Simulation summary

Crystal; Space group; Case; Theory; Remark; Result
trigonal TlMgO6I; P312; -; hybrid DFT (HSE06); without LO-TO splitting; top zone-centre optical mode 744 cm^-1
rhombohedral ordered Cd0.2Hg0.8S0.8Se0.2; R3m; -; PET-MAD-S 1.6 (machine-learned potential); -; atomic volume 26.7 Å^3/atom
tetragonal Zr2N2O; I4/mmm; -; DFT-PBEsol; doubtful: two programs disagree under PBEsol; "α_V/3 (300 K) 0.499 ppm/°C; Grüneisen parameter at 300 K 0.131"
trigonal NiCu2O2; P-3m1; -; hybrid DFT (HSE06); -; theoretical E_gap 0.00 eV
tetragonal PtPd3Mn4; P4/mmm; -; DFT-PBEsol; "not the ground state; doubtful"; spin polarisation in the vicinity of the Fermi level -38.96 %
monoclinic Sc3K3TeSe5; Cm; -; PET-OMat-S (machine-learned potential); -; atomic volume 27.7 Å^3/atom
rhombohedral AlB4P3As2; R3m; pressurized to 3 GPa; hybrid DFT (HSE06); -; theoretical E_g^dir 2.428 eV
Zn2Sn3O8; C2/m; -; HSE06+BSE; -; refractive index at 589 nm including excitonic effects 2.052